Calculated properties

With DFT-r2SCAN, we obtain for BaNi2As4 (Fddd, no. 70) a mass density of 6.30 g/cm³, an energy relative to competing phases of 36 meV/atom, a cohesive energy (E_coh) of 3.82 eV atom⁻¹ and a density of states at the Fermi energy of 0.44 per eV per atom.
Calculations on CdSnSbP (Cc) with r²SCAN+rVV10 yield a mass density of 5.42 g/cm³, an energy relative to competing phases of 20 meV/atom and a cohesive energy (E_coh) of 2.87 eV atom⁻¹.
Calculations on FeWO4Cl (P4/nmm, no. 129) with r²SCAN+U+rVV10 yield a mass density of 4.92 g/cm³ and an energy relative to competing phases of 53 meV/atom.
Calculations on Ti4Cr2Ge5 (Ibam) with DFT-r2SCAN yield a mass density of 6.57 g/cm³, an energy relative to competing phases of -9 meV/atom, a cohesive energy (E_coh) of 4.59 eV atom⁻¹ and a density of states at the Fermi energy of 0.59 per eV per atom.
Calculations on Li2FeSiO4 (Pmn21) with DFT-r2SCAN yield a mass density of 3.29 g/cm³, an energy relative to competing phases of 35 meV/atom and a cohesive energy (E_coh) of 5.36 eV atom⁻¹.
Calculations on CaNiIn5 (P4/mmm, no. 123) with DFT-r2SCAN yield a mass density of 7.04 g/cm³, an energy relative to competing phases of 17 meV/atom, a cohesive energy (E_coh) of 3.00 eV atom⁻¹ and a density of states at the Fermi energy of 0.36 per eV per atom.
With r²SCAN+rVV10, we obtain for Mg4MnTe5 (I-4, no. 82) a mass density of 3.98 g/cm³, an energy relative to competing phases of 11 meV/atom and a cohesive energy (E_coh) of 3.24 eV atom⁻¹.
Calculations on ZnCoF6 (R-3, no. 148) with DFT-r2SCAN yield a mass density of 4.13 g/cm³, an energy relative to competing phases of -5 meV/atom and a cohesive energy (E_coh) of 3.54 eV atom⁻¹.